According to HSE06 on r²SCAN geometries, an O atom (bonded to 3 Ga; 2.83 Å from the defect) at an O vacancy holding two H (charge 0; as two H on metals; the missing O was bonded to 3 Ga; nearest metals Ga at 1.9 Å, Ga at 2.0 Å, Ga at 2.4 Å, Ga at 3.3 Å and Ga at 3.4 Å) in amorphous Ga-Zn oxide (Ga:Zn = 2:1) (remark: such values missed their lab check; a learned potential made the glass) has a quadrupole coupling C_Q of ¹⁷O of 6.24 MHz.
At the harmonic transition-state theory on RPBE//rev-vdW-DF2 level, the reaction Si(CH3)3(N(C(CH3)(NCH3))(CH3))* → Si(CH3)2(N(C(CH3)(NCH3))(CH3))* + CH3* on Cu(111) shows a log10 of the backward rate constant in s⁻¹ (300 °C, per site at unit coverages) of -1.5 and a log10 of the reaction probability per collision from the gas (300 °C) of -33.8.
According to vdW-DF2, AsH3 adsorbate on the clean (110) surface of tungsten (coverage 0.88 per nm², reacted: split into As (on W) and 3 × H (on W), 3 As-H bonds opened) (remark: the same calculation in r2SCAN+rVV10 missed its lab check; other products may be lower) has a reactive adsorption energy from the gas (negative if exothermic) of -3.96 eV.
According to DFT-r2SCAN, Hf0.5Zr0.5O2 (polar orthorhombic Pca2₁) doped with Cd on 6.25% of the cation sublattice and charge-balanced by vacancies on 3.12% of O sites (stress-free, single Hf15Zr15Cd2O62 special quasirandom structure, lowest-barrier path found without constraints for polarization reversal in 32 formula units) (remark: not checked against measurements) has a switching barrier of 32.9 meV per formula unit.
According to CCSD(T)//ωB97X-D3(BJ), gaseous GaMe(OH)2 (name: dihydroxo(methyl)gallium) (remark: not checked against measurements) has a vertical ionization energy of 11.17 eV, an adiabatic ionization energy of 10.07 eV, an adiabatic electron affinity of 0.15 eV and an anion vertical detachment energy of 1.18 eV.
At the PBEsol ΔSCF on r²SCAN+rVV10 geometries level, a surface Mo atom (bonded to H and 10 Mo; level with the adsorbate-free surface's top heavy atom; one of 2 alike) beside the adsorbed product of the step Et* → CH2=CH2* + H* (earlier: Et is adsorbed alone) on bare Mo(110) (coverage 0.89 per nm²) (remark: the product may have lower forms) shows a core-level Mo 3d5/2 binding energy (from the Fermi level, calibrated to one measured line) of 227.71 eV and a core-level Mo 3d5/2 binding-energy shift (relative to the substrate's own line) of -0.19 eV.
At the r²SCAN ΔSCF on r²SCAN+rVV10 geometries level, a Cl atom (bonded to Si, and to Ir of the surface; one of 3 alike) of intact adsorbed SiCl4 on adsorbate-free Ir (111) facet (adsorbed at an areal density of 0.98/nm²) (remark: not checked against measurements; at best metastable, as a reacted form is lower) shows a core-level Cl 2p3/2 binding-energy shift (relative to Cl bonded to Si in gaseous SiCl4, after adding the adsorbate-free surface's work function) of -2.82 eV, an initial-state part of the Cl 2p3/2 shift (relative to Cl bonded to Si in gaseous SiCl4, after adding the adsorbate-free surface's work function) of 0.47 eV and a final-state (screening) part of the Cl 2p3/2 shift (relative to Cl bonded to Si in gaseous SiCl4, after adding the adsorbate-free surface's work function) of -3.29 eV.
According to rev-vdW-DF2, NiCl* on Al/Ni-terminated NiAl(110) precovered with 6.4 CH/nm² (surface cell area 0.94 nm²) (remark: the surface itself rearranges; the layer rearranges into a lower form than its reference) has a shortest bond from adsorbate Ni to surface Al of 2.33 Å, a shortest bond from adsorbate Ni to surface Ni of 2.41 Å, a shortest bond from adsorbate Cl to surface Ni of 2.53 Å and a Ni-Cl bond length within the adsorbate of 2.19 Å.
According to DFT-r2SCAN, C40 NbSi2(0001) with a flat, clean surface (primitive surface cell) (remark: not checked against measurements) has a fraction of electrons reflected into another band of 0.10.
According to transition-state theory on r²SCAN+rVV10 with PBEsol's prefactor, one Cu adatom on pseudomorphic 2 ML Cu/Rh(111) (remark: not checked against measurements; the program warned about an electronic state; the slab's magnetism may be an artefact; the added element's arrangement is assumed; only a scale, as the barrier is under 3 kT) has a rate per path of hopping in the easiest direction (25 °C) of 2.8e+11 s⁻¹, a rate per path of hopping in the easiest direction (100 °C) of 4.2e+11 s⁻¹, a rate per path of hopping in the easiest direction (250 °C) of 6.7e+11 s⁻¹ and a rate per path of hopping in the easiest direction (400 °C) of 8.7e+11 s⁻¹.
At the scalar-relativistic r²SCAN level, an isolated pair of neutral K and Lu atoms (lowest electronic state found, the interaction energy over the bare nuclei's repulsion) (remark: not checked against measurements) shows a screening function (1.3 Å apart) of 0.00289, a screening function (1.4 Å apart) of 0.00219, a screening function (1.5 Å apart) of 0.00166, a screening function (1.6 Å apart) of 0.00126, a screening function (1.8 Å apart) of 0.000739 and a screening function (2 Å apart) of 0.000434.
According to r²SCAN on HSE06 geometries, hydrogen at an interstitial site neighboring magnesium incorporated on the gallium sublattice (H_i–Mg_Ga) in β-Ga2O3 (charge +1, spin 1/2, on the Ga site with 6 O at a mean 2.00 Å, about C1 symmetry, nucleus: O with 3 Ga at 1.84 to 1.97 Å, 3.04 Å from the atom with the most spin) has a quadrupole coupling eQVzz/h of ¹⁷O of 4.17 MHz and a net spin on the atom (in its Voronoi cell) of 0.041 electrons.